Calculated properties

the study of adsorption in BEEF-vdW (on RPBE's structures) predicts that the (001) surface of Au4GeAs7 [P1] (slab: large) has a Bayesian error estimate for the COOH adsorption energy (BEEF-vdW) of 0.25 eV, a Bayesian error estimate for the HCOO adsorption energy (BEEF-vdW) of 0.31 eV and a BEEF-vdW ensemble standard deviation of E$_{ads}$(COOH) − E$_{ads}$(HCOO) of 0.10 eV.